First-principles data

Crystal & Space group & System & Method & Remark & Formation energy [eV] \\
\hline
orthorhombic MgSn$_2$O$_3$ & Pmmn & neutral oxygen self-interstitial (O$_{\mathrm{i}}$), relative to the pure elements, supercell of 24 atoms & MACE-MPA-0+D3(BJ) (machine-learned potential) & - & -2.80 \\
HgGa2S2Se2 & P1 & neutral Hg vacancy, 35-atom cell, from the pure elements & hybrid DFT (HSE06) & - & 2.42 \\
Ba2PdAuAl4 & Amm2 & neutral Au vacancy, 32-atom cell, from the pure elements & PET-OMat-S (machine-learned potential) & - & 2.19 \\
monoclinic Hf$_3$S$_2$SeTe$_3$ & Cm & neutral tellurium vacancy (V$_{\mathrm{Te}}$) (site 3 of 3), relative to the pure elements, supercell of 27 atoms & DFT (LDA) & doubtful: it includes the strain energy of another functional's geometry & 2.79 \\
triclinic Sn$_2$Si$_2$Ge$_3$ & P1 & neutral silicon vacancy (V$_{\mathrm{Si}}$) (site 3 of 4), relative to the pure elements, supercell of 42 atoms & DFT (LDA) & doubtful: it includes the strain energy of another functional's geometry & 2.36 \\
TiNi2Te3 & P21/m & neutral Ti-on-Ni antisite (8-fold site), 24-atom cell, from the pure elements & hybrid DFT (HSE06) & doubtful: it includes the strain energy of another functional's geometry & -1.44 \\
tetragonal Ca$_4$PdAg & P4/mmm & neutral silver-on-palladium antisite (Ag$_{\mathrm{Pd}}$), relative to the pure elements, supercell of 24 atoms & rev-vdW-DF2 & doubtful: it includes the strain energy of another functional's geometry & 1.05 \\
Ag2CuAlSe4 & I-4 & neutral Ag vacancy (site 1 of 2), 32-atom cell, from the pure elements & DFT (r2SCAN) & - & 1.28 \\
orthorhombic Si$_6$CGe$_5$ & C222 & neutral germanium vacancy (V$_{\mathrm{Ge}}$) (site 2 of 3), relative to the pure elements, supercell of 24 atoms & DFT (LDA) & doubtful: it includes the strain energy of another functional's geometry & 2.93 \\
Ti2ZnSb3 & P-4m2 & neutral Ti vacancy, 24-atom cell, from the pure elements & DFT (r2SCAN) & - & 2.30 \\
rhombohedral CaGe$_2$P$_2$ & R$\bar{3}$m & neutral germanium self-interstitial (Ge$_{\mathrm{i}}$), relative to the pure elements, supercell of 35 atoms & rVV10 & - & 2.89 \\
trigonal Sn$_2$GeSeTe$_2$ & P3m1 & neutral tin-on-tellurium antisite (Sn$_{\mathrm{Te}}$) (site 3 of 4), relative to the pure elements, supercell of 48 atoms & hybrid DFT (HSE06) & doubtful: it includes the strain energy of another functional's geometry & 1.89 \\
monoclinic Al$_8$N$_7$P & Cm & neutral nitrogen vacancy (V$_{\mathrm{N}}$) (site 1 of 7), relative to the pure elements, supercell of 32 atoms & DFT (r2SCAN) & - & 5.70 \\
monoclinic Zr$_5$S$_8$ & C2/m & neutral zirconium vacancy (V$_{\mathrm{Zr}}$) (site 1 of 3), Zr-rich case, periodic cell with 26 atoms & DFT (r2SCAN) & - & 2.30 \\
monoclinic YSc$_4$AlN$_6$ & Pm & neutral yttrium-on-scandium antisite (Y$_{\mathrm{Sc}}$) (site 1 of 4), relative to the pure elements, supercell of 24 atoms & PET-OMat-S (machine-learned potential) & - & 1.12 \\
rhombohedral Mg$_2$Pb$_2$SnS$_5$ & R3m & neutral lead vacancy (V$_{\mathrm{Pb}}$) (site 1 of 2), relative to the pure elements, supercell of 30 atoms & PET-OMat-S (machine-learned potential) & - & 1.21 \\